Re9C2N in #189 / HSE06 hybrid DFT / calculated band gap 0.00 eV
Mg3HgS2Se2 in #160, cell parameters taken from Cd3HgS2Se2 / optB86b-vdW / calculated band gap 0.97 eV